Simulation summary

| Compound | Space group | Case | Functional | Electron effective mass [m₀] |
|---|---|---|---|---|
| wolframite-type nickel tungstate | - | under biaxial strain of -0.75% in the (001) plane | PW91 | 0.90 |
| Cd3Mg3SeTe5 | P3m1, no. 156 | [11-20], [1-100] shear strain component = +1.5% | PBEsol+D3(BJ) | 0.11 |
| AlGaO3 | Pnma | on the lattice of ScGaO3 | r2SCAN+rVV10 | 0.26 |
| InAl3O6 | Cm | - | DFT (PBEsol) | 0.34 |